Compound & Symmetry & Method & Energy relative to the P4mm structure [meV/atom] \\
\hline
Ba1 O3 Ti1 & Amm2, #38 & SevenNet-l3i5 (machine-learned potential) & -3.19 \\